Computed values

Task: estimate the r2SCAN on HSE06 geometries result for a nitrogen atom occupying an oxygen lattice site (N_{O}) in zinc monoxide (ZnO) (charge 0, spin 1/2, about Cs symmetry, nucleus: Zn with 3 O at 1.96 to 1.98 Å and 1 N at 2.01 Å, 2.01 Å from the atom with the most spin) (remark: its structure isn't quite that of the measured centre).
Answer: quadrupole coupling constant of ⁶⁷Zn -10.2 MHz and spin density integrated over the atom's Voronoi cell 0.044 electrons